Simulation summary

Crystal & Space group & Case & Method & Migration barrier for Cu by vacancies along the easiest path, by a learned potential [eV] \\
\hline
BaCu9Si4 & I4/mcm & ion: Cu, by: vacancy, directions: 1 & a learned potential (on structures that it relaxed and DFT didn't) & 1.46 \\